Formula; Space group; Method; Result
Nb3SeI3Br3Cl; P3m1; r2SCAN+rVV10; "monolayer thickness excluding van der Waals radii 3.55 Å; relaxation strain of the exfoliated layer 0.0 %; basal spacing of the crystal 6.60 Å; distance of closest approach between atoms of different layers 3.73 Å"
CoYB; P4/nmm; r2SCAN+rVV10; "monolayer thickness excluding van der Waals radii 4.44 Å; relaxation strain of the exfoliated layer -0.4 %; basal spacing of the crystal 7.58 Å; distance of closest approach between atoms of different layers 3.93 Å"
BS; R-3m; r2SCAN+rVV10; "monolayer thickness excluding van der Waals radii 3.37 Å; relaxation strain of the exfoliated layer 0.0 %; basal spacing of the crystal 6.82 Å; distance of closest approach between atoms of different layers 3.87 Å"
NbMnSe4; C2/m; r2SCAN+rVV10; "monolayer thickness excluding van der Waals radii 3.10 Å; basal spacing of the crystal 6.01 Å; distance of closest approach between atoms of different layers 3.57 Å"
Ta2NiS6; C2/m; r2SCAN+rVV10; "monolayer thickness excluding van der Waals radii 3.53 Å; basal spacing of the crystal 5.90 Å; distance of closest approach between atoms of different layers 3.39 Å"
Os2AgF12; P-1; r2SCAN+rVV10; "monolayer thickness excluding van der Waals radii 7.50 Å; basal spacing of the crystal 8.35 Å; distance of closest approach between atoms of different layers 2.79 Å"
BN; P63/mmc; r2SCAN+rVV10; "monolayer thickness excluding van der Waals radii 0 Å; relaxation strain of the exfoliated layer 0.0 %; basal spacing of the crystal 3.26 Å; distance of closest approach between atoms of different layers 3.26 Å"
PaRbOBr4; C2/m; r2SCAN+rVV10; "monolayer thickness excluding van der Waals radii 3.82 Å; basal spacing of the crystal 6.38 Å; distance of closest approach between atoms of different layers 3.89 Å"
Na2PtO6H6; P-3; r2SCAN+rVV10; "monolayer thickness excluding van der Waals radii 3.68 Å; relaxation strain of the exfoliated layer -1.5 %; basal spacing of the crystal 4.54 Å; distance of closest approach between atoms of different layers 1.87 Å"
ThH2P2O6; P-3m1; r2SCAN+rVV10; "monolayer thickness excluding van der Waals radii 6.29 Å; relaxation strain of the exfoliated layer -0.6 %; basal spacing of the crystal 5.22 Å; distance of closest approach between atoms of different layers 3.05 Å"
Ac2GeBr2; P-3m1; r2SCAN+rVV10; "monolayer thickness excluding van der Waals radii 7.12 Å; basal spacing of the crystal 9.73 Å; distance of closest approach between atoms of different layers 3.81 Å"
MoCrTe4; P1; r2SCAN+rVV10; "monolayer thickness excluding van der Waals radii 3.89 Å; basal spacing of the crystal 6.53 Å; distance of closest approach between atoms of different layers 3.63 Å"
NiNb2Se4S2; C2/m; r2SCAN+rVV10; "monolayer thickness excluding van der Waals radii 3.41 Å; basal spacing of the crystal 6.07 Å; distance of closest approach between atoms of different layers 3.53 Å"
Pt2IrTe6; C2/m; r2SCAN+rVV10; "monolayer thickness excluding van der Waals radii 2.91 Å; basal spacing of the crystal 5.91 Å; distance of closest approach between atoms of different layers 3.81 Å"
Mg2CdBr6; P-31m; r2SCAN+rVV10; "monolayer thickness excluding van der Waals radii 3.05 Å; relaxation strain of the exfoliated layer 0.0 %; basal spacing of the crystal 6.28 Å; distance of closest approach between atoms of different layers 3.85 Å"
NpCl2F2; P-1; r2SCAN+rVV10; "monolayer thickness excluding van der Waals radii 3.51 Å; basal spacing of the crystal 5.91 Å; distance of closest approach between atoms of different layers 3.17 Å"